Computed values

Q: What does binary-encounter-Bethe (BEB) theory on Hartree-Fock orbitals with an ωB97M-V threshold give for gaseous RuF2(CO)2 (name: dicarbonyldifluororuthenium) (remark: not checked against measurements; Hartree-Fock's electronic state may differ from DFT's; a ground state's spin is unsure)?
A: The total electron ionization cross section at 100 eV is 11.0 Å², the total electron ionization cross section at 200 eV is 9.88 Å², the total electron ionization cross section at 500 eV is 6.43 Å² and the total electron ionization cross section at 1000 eV is 4.07 Å².

Task: estimate the r²SCAN-D4/SMD//B3LYP-D4 result for the aqueous cleavage of the Zr-O bond of Zr(OH)3-OSi(OH)3 (a cluster model of a silicate of Zr) by water (pure-water hydrolysis, 3 explicit water molecules added) (remark: this method missed its lab check; the metal has fewer neighbors than in many solids, so may react far more easily than its film; the metal may hold too few waters; ωB97M-V's barriers on metals are below measured ones; forms with a further bridge, which can be much lower, were left out).
Answer: Gibbs free energy of activation ΔG‡ at 25 °C for the greatest climb from the reactants or any previously reached minimum 46.4 kJ mol⁻¹ and base-10 logarithm of the per-bond Eyring rate (s⁻¹) in neat water at 25 °C 4.7

Q: What does r2SCAN meta-GGA give for an interstitial B atom in B-Ta2O5?
A: The minimum B–O interatomic distance in charge state +3 is 1.38 Å and the minimum B–O interatomic distance in charge state +2 is 1.37 Å.

Task: estimate the RPBE//rev-vdW-DF2 result for an adlayer of RuCp on Ru/Si-terminated CsCl-type RuSi(110) (surface cell area 0.97 nm²) (remark: not checked against measurements; lies above a mixture of thinner and denser layers in rev-vdW-DF2).
Answer: integral formation energy per adsorbate at 2.1 nm⁻², Ru(s)/CH4(g)/H2(g) references 6.68 eV

Q: What does r²SCAN+rVV10 give for the reaction Mo(cht)(CO)3 → C10H7MoO3* + H* (by C-H scission; Mo(cht)(CO)3 = tricarbonyl(cycloheptatriene)molybdenum) on bare C54-TiSi2(001) (1.57 nm² cell) (remark: other bonds change too; the slab has a lower form)?
A: The d_TS(C–H) of the bond cleaved in the reaction is 1.67 Å, the lower bound on the imaginary frequency of the transition state is 1145 cm⁻¹ and the ZPE correction to E_TS (reference: separated reactants) is -0.20 eV.

Task: estimate the r²SCAN+rVV10 result for tetrakis(dimethylamido)hafnium adsorbed on a full inhibitor layer of acetic acid (bound by AcOH → C2H3O2* + ½ H2; 7.4 per nm²) on bare W(110) slab (1.48 nm² supercell) (remark: not checked against measurements).
Answer: molecular adsorption energy (negative if bound) -0.60 eV

Task: estimate the DD-RSH-CAM result for an interstitial Fe atom in ZnInGaO4 (R3m, no. 160) (remark: a lower state may be missing; the guest may have taken a host atom's site; less sure for a partly filled d or f shell; the host's gap may be too wide; this method missed its lab check).
Answer: charge-state transition level (3+/2+) referenced to the VBM 3.41 eV and charge-state transition level (3+/2+) under the CBM 1.05 eV

Q: What does optB88-vdW//r²SCAN+rVV10 give for the reaction H2 → H* + H* (with one H going to the surface's N) on bare TiN(100) (1.16 nm² cell) (remark: r2SCAN+rVV10 missed its lab check on barriers)?
A: The energy barrier with respect to the adsorbed state is 0.95 eV and the apparent barrier (transition state vs. separated reactants) is 0.82 eV.